Simulation summary

PBEsol predicts that the band of the Si-O stretch of O bonded to Si and Zn (mixed with the Zn-O stretch of O bonded to Si and Zn; one mode per cell) at the reacting site before the step Zn-O-H* + Hf(NMe2)4 → Zn-O-Hf(NMe2)3* + HNMe2 (earlier: ZnMe2 binds at O-H and loses Me as CH4, then H2O replaces the grafted group's Me with OH, releasing CH4) on α-cristobalite SiO2(101) with 4.9 single silanols per nm² (1.6 nm² cell) (remark: not checked against measurements) has an infrared intensity (per cell, field normal to the surface) of 130 km/mol.
r²SCAN+rVV10 on rev-vdW-DF2 geometries gives an ordered monolayer of the sulfonic acid C8H18O3S (R-SO3H → RSO3* + H*, R = octyl, H* on a surface anion) on pristine (101̄0) face of AlN (2.59 molecules per nm², 2 per cell) (remark: not checked against measurements) a reaction energy per molecule (from the uncoated surface and the gas, negative if favourable) of -5.79 eV.